Simulation summary

face-centered cubic Al(110) deposited on tetragonal AlGaAs2(100) [zincblende (110)] by r²SCAN+rVV10 -> shortest distance across 2.49 Å, interface dipole -0.41 eV
copper interstitial defect at the interface formed by Si0.5Ge0.5 on the (111) face of silicon, 1.95·10¹⁴ at./cm² by r2SCAN (remark: another sort of site lies lower; the alloy is an ordered stand-in) -> energy relative to the main interface site (as an interstitial, in the interior of Si) 0.00 eV, energy relative to the main interface site (as an interstitial, in the interface) 0.00 eV, energy relative to the main interface site (as an interstitial, in the interior of Si0.5Ge0.5) 0.25 eV, energy relative to the main interface site (in place of Ge, in the interior of Si0.5Ge0.5) 0.02 eV, energy relative to the main interface site (in place of Si, in the interior of Si0.5Ge0.5) -0.03 eV
VSn2 on ZnO(000-1) by r²SCAN with HSE06 band edges (remark: this method failed its lab check) -> electron barrier 0.15 eV, hole barrier 2.35 eV
Al0.6875Ga0.3125P0.375Sb0.625/Zn0.625Cd0.375Se on InP(110) by HSE06+SOC -> hole barrier from the first layer into the second 1.104 eV, computed first layer's gap 1.358 eV, computed second layer's gap 1.764 eV
rhombohedral Al2O3(01-12) deposited on cubic TaC(100) by r²SCAN+rVV10 (remark: this method missed its lab check) -> static permittivity of the film's bulk crystal along the normal 9.78, electronic permittivity of the film's bulk crystal along the normal 3.11
substitutional Ru on the Ti site at the C49-TiSi2(010)/Si0.5Ge0.5(001) interface, 1.62·10¹⁴ at./cm² by r2SCAN (remark: an idealized interface; this method failed its lab check) -> energy relative to the main interface site (in place of Si, in the interior of Si0.5Ge0.5) 2.57 eV, energy relative to the main interface site (in place of Ge, in the interior of Si0.5Ge0.5) 2.62 eV, energy relative to the main interface site (in place of Ti, in the second atomic layer of C49-TiSi2) 0.00 eV, energy relative to the main interface site (in place of Ti, in the interior of C49-TiSi2) 1.83 eV
PtTe/4H-SiC(000-1) interface by r2SCAN -> interface energy 0.72 J/m²
crystalline AlTa/amorphous Al2O3 interface by r2SCAN (remark: a learned potential made the glass) -> work function of the parted electrode 4.287 eV, unrelaxed work of separation 2.568 J/m²
hexagonal TiSe(10-10)/TiO2(101) [I41/amd] interface by r²SCAN+rVV10 with HSE06 band edges (remark: this method failed a lab check: a barrier's change between two metals on one substrate) -> electron barrier 0.08 eV, hole barrier 3.52 eV
Al(111) in contact with B-terminated TiB2(0001) by r²SCAN+rVV10 -> work of separation 3.39 J/m², work of adhesion (at most twice the metal's surface energy) 2.06 J/m², contact angle 0 degrees, spacing 2.03 Å
MoS2/MgPSe3 vdW heterojunction by r²SCAN+rVV10 -> binding energy 14.47 meV/Å², spacing 3.599 Å, interface dipole 0.078 eV
Si0.5625Ge0.4375/Si0.8125Ge0.1875 on Si0.25Ge0.75(110) by HSE06+SOC -> electron barrier from the first layer into the second -0.161 eV, hole barrier from the first layer into the second 0.128 eV, computed first layer's gap 0.945 eV, computed second layer's gap 0.913 eV
P21/m MoTe2(001) on R-3 BaSnF6(11-20) by r²SCAN+rVV10 -> shortest distance across 3.04 Å, interface dipole -0.14 eV
a-SiO2/largely crystalline HfO2 with a layer of (Zr,Gd)Ox, Zr:Gd = 75:25 by r²SCAN with HSE06's opening (remark: a learned potential made the glass; 4f levels left out) -> computed slab gap 5.015 eV
cubic SrHg(110)/hexagonal CaTa4O11(11-20) interface by r²SCAN+rVV10 with HSE06 band edges (remark: this method failed a lab check: a barrier's change between two metals on one substrate) -> electron barrier 0.93 eV, hole barrier 4.02 eV
P42/mnm MoO2(101) on P2/c GdTaO4(001) by r²SCAN+rVV10 with HSE06 band edges (remark: this method failed a lab check: a barrier's change between two metals on one substrate; 4f levels left out) -> electron barrier 0.99 eV, hole barrier 4.61 eV
cubic ScS(100) deposited on hexagonal MoTe2(0001) by r²SCAN+rVV10 (remark: this method failed a lab check: work of separation) -> work of separation 0.51 J/m²
Ti3C2Cl2/1L-GeSe contact by r²SCAN+rVV10 with HSE06 band edges (remark: this method failed a lab check: a barrier's change between two contacts, against spectra) -> electron barrier 1.321 eV, hole barrier 0.549 eV
amorphous TiO2 on GaN(0001) by r²SCAN with dielectric-dependent hybrid r²SCAN band edges (remark: a learned potential made the glass; this method failed its lab check) -> hole barrier 0.93 eV, photoemission threshold 3.97 eV [experiment: the interface of GaN with TiO2: valence band offset = 0.09 eV (GaN's edge is the higher, oxidised Ti film, XPS)]
orthorhombic Nb2C(100) deposited on trigonal AgScSe2(10-12) by r²SCAN+rVV10 -> shortest distance across 2.42 Å, interface dipole -1.00 eV
body-centered cubic W(100) deposited on orthorhombic Cu2ZnSiS4(110) by r²SCAN+rVV10 -> shortest distance across 2.41 Å, interface dipole 0.09 eV
interface of InP0.625Sb0.375 with CdSe, coherently strained to (110)-oriented InP0.4375Sb0.5625 by HSE06+SOC (remark: this method failed a lab check: barrier for electrons) -> electron barrier from the first layer into the second 0.050 eV
Ru3Ti/amorphous Al2O3 interface by r2SCAN (remark: a learned potential made the glass; this method failed a lab check: effective work function on HfO₂) -> effective work function 4.238 eV
B3 AlSb(110)/chalcopyrite CuAlTe2(110) heterointerface by r²SCAN+rVV10 with HSE06 band edges -> valence offset (film less substrate) 0.37 eV, conduction offset (film less substrate) -0.18 eV